First-principles data

We ran MACE-MPA-0 (machine-learned potential) on MgZn5O6 [C2] and found that its K<sub>0</sub> is 127 GPa.
When Y<sub>2</sub>TaSbO<sub>8</sub> [No. 3] is calculated with MACE-MPA-0+D3(BJ) (machine-learned potential), the K<sub>0</sub> is 129 GPa.
When rock-salt aluminium phosphide is calculated with PBE, the K<sub>0</sub> is 102 GPa. Experimentally, AlP (F-43m) has a bulk modulus of 95 GPa.
When In<sub>2</sub>GaTe<sub>3</sub> (indium gallium telluride) [No. 71] is calculated with LDA, the K<sub>0</sub> is 53 GPa.
We ran r2SCAN on Al<sub>2</sub>Ga<sub>2</sub>P<sub>3</sub>As [No. 38] and found that its K<sub>0</sub> is 86 GPa.
We ran PBEsol on Cu<sub>2</sub>CdTiS<sub>4</sub> (copper cadmium titanium sulfide) [No. 121] and found that its K<sub>0</sub> is 83 GPa.
We ran PET-OMat-S (machine-learned potential) on ordered CuIn<sub>0.5</sub>Al<sub>1.5</sub> [No. 42] and found that its K<sub>0</sub> is 83 GPa.
When In<sub>5</sub>GaSe<sub>6</sub> (indium gallium selenide) [No. 8] is calculated with PET-OMAD-S+D3(BJ) (machine-learned potential), the K<sub>0</sub> is 35 GPa.
When Cd<sub>2</sub>Zn<sub>8</sub>S<sub>8</sub>TeSe [No. 6] is calculated with Stillinger-Weber (force field), the K<sub>0</sub> is 86 GPa.
We ran PBEsol on yttrium(III) sulfide [No. 60] and found that its K<sub>0</sub> is 76 GPa.
We ran PET-OMat-S (machine-learned potential) on WMoGe<sub>2</sub>Si<sub>2</sub> [No. 38] and found that its K<sub>0</sub> is 181 GPa.
When L10 PdNi [No. 123] is calculated with PBEsol, the K<sub>0</sub> is 209 GPa.
When MgZn<sub>2</sub>HgTe<sub>4</sub> (magnesium zinc mercury telluride) [No. 121] is calculated with SevenNet-l3i5 (machine-learned potential), the K<sub>0</sub> is 39 GPa.
When InGaAl2Sb4 [P-4m2] is calculated with MACE-MPA-0+D3(BJ) (machine-learned potential), the K<sub>0</sub> is 55 GPa.
When Al<sub>2</sub>NP [No. 160] is calculated with MACE-MPA-0 (machine-learned potential), the K<sub>0</sub> is 113 GPa.
We ran SevenNet-0+D3(BJ) (machine-learned potential) on SrCa2Ga3Ge3H3 [R3] and found that its K<sub>0</sub> is 52 GPa.